Simulation summary

When a surface Mo atom (bonded to 2 O and 10 Mo, and to F of the adsorbate; 1.2 Å below the adsorbate-free surface's top heavy atom; one of 2 alike) beside reacted MoF6 (split into F4Mo (on Mo and O) and 2 × F (on Mo)) on Mo(110), with half a layer of O in threefold hollows (2×1) (coverage 0.89 per nm²) is calculated with r2SCAN on r2SCAN+rVV10 geometries (remark: other products may be lower), the Bader charge of Mo (ground state) is 0.59 e, the Bader charge of Mo (with the core hole, counting its charge) is 0.15 e and the range of the initial-state Mo 3d5/2 shifts over the like atoms (highest less lowest) is 0.06 eV.
We ran r2SCAN on a Mo atom (bonded to 11 Mo at 2.52 to 3.18 Å; bonded to the added Mo; in the electrode's outer plane) at Mo on Al's site (1.9 Å into the amorphous Al2O3 from the electrode's outer plane) in a stack of Mo(110)/amorphous Al₂O₃/Mo(110) with an excess of 6.2 O atoms nm⁻² (remark: one small model of the interface; the stack has a lower, rebuilt form; includes a wider rearrangement of the stack) and found that its Bader charge of Mo (ground state) is -0.04 e.
When a Mo atom (in MoO2; bonded to 2 O, and to 2 O of the surface) of the adsorbed product of the step MoO2Cl* → MoO2* + Cl* (earlier: MoO2Cl2 dissociates at its bond to Cl) on bare (101) surface of anatase TiO₂ (coverage 0.86 per nm²) is calculated with r2SCAN on r2SCAN+rVV10 geometries (remark: the product may have lower forms), the Bader charge of Mo (ground state) is 2.67 e, the Bader charge of Mo (with the core hole, counting its charge) is 2.41 e and the adsorbate's gain of Bader electrons with the core hole (which overstates the charge transfer) is 0.71.
We ran r2SCAN on molybdenum diffusing by the vacancy mechanism in Re [P6₃/mmc] (on Re's site, paired with a vacancy of Re) and found that its Bader charge of Mo (at the transition state) is 0.60 e, its magnetic moment of Mo (at the transition state) is 0.0 μB, its relaxation volume (at the transition state) is -2.0 Å³ and its shortest Mo-Re distance (at the transition state) is 2.69 Å.
When Mo substituting for Cu at the (111) coherent twin boundary in Cu [Fm-3m] is calculated with r2SCAN, the Bader charge of Mo (on the site nearest the fault plane) is 0.57 e, the distance from Mo to its nearest atom (on the site nearest the fault plane) is 2.567 Å, the Bader charge of Mo (far from the fault) is 0.56 e, the distance from Mo to its nearest atom (far from the fault) is 2.568 Å and the relaxation volume (far from the fault) is 5.6 Å³.
When a Mo atom (bonded to 10 Mo at 2.59 to 3.15 Å; in the electrode's outer plane) in a stack of amorphous SiO2 between Mo(110) electrodes with 1.8 more O per nm² is calculated with r2SCAN (remark: one small model of the interface; the stack has a lower, rebuilt form), the Bader charge of Mo (ground state) is 0.07 e.
When a Mo atom (in C10H24MoN3; bonded to 3 N, and to 2 O of the surface) of the adsorbed product of the step O-H* + Mo(NtBu)2(NMe2)2 → O-Mo(NtBu)2(NMe2)* + HNMe2 on (-111)-oriented monoclinic HfO₂ after surface hydroxylation (2.3 × 10¹⁴ terminal and 2.3 × 10¹⁴ bridging OH groups/cm²) (coverage 0.76 per nm²) is calculated with r2SCAN on r2SCAN+rVV10 geometries (remark: the product may have lower forms), the Bader charge of Mo (ground state) is 2.34 e, the Bader charge of Mo (with the core hole, counting its charge) is 1.98 e and the adsorbate's gain of Bader electrons with the core hole (which overstates the charge transfer) is 0.40.
We ran r2SCAN on an extra Mo atom in organosilicate glass (SiCOH) with CH₂ as a quarter of its bridges (charge +3, mean over cells' lowest sites) (remark: the glass is a bond-switching model) and found that its Bader charge of Mo is 1.93 e and its net spin moment is 3 μB.
When one Mo atom on free-standing monolayer 1H-WS2 with O in place of one S of the upper face (where it lands from below) is calculated with r2SCAN+rVV10, the Bader charge of Mo is 0.48 e, the Hirshfeld moment of Mo is 4.82 μB, the net spin moment is 6 μB and the shortest Mo-S distance is 2.64 Å.
When an extra Mo atom in organosilicate glass (SiCOH) with two methyl groups to three Si (charge +1, mean over cells' lowest sites) is calculated with r2SCAN (remark: the glass is a bond-switching model), the Bader charge of Mo is 1.32 e and the net spin moment is 3.5 μB.
We ran r2SCAN on a Mo atom (bonded to 14 Mo at 2.67 to 3.20 Å; 4.4 Å into the electrode from the electrode's outer plane) in a stack of monoclinic HfO2(010) between Mo(110) electrodes with 5.6 more O per nm² (remark: one small model of the interface) and found that its Bader charge of Mo (ground state) is -0.01 e.
When a Mo atom (in Cl2HMoO2; bonded to 2 O, H and 2 Cl, and to Si of the surface) of reacted MoO2Cl2 (split into Cl2MoO (on H and Si) and O (on Si)) on H-terminated Si(111) (one H per top-layer Si atom) (coverage 0.87 per nm²) is calculated with r2SCAN on r2SCAN+rVV10 geometries (remark: other products may be lower), the Bader charge of Mo (ground state) is 1.87 e.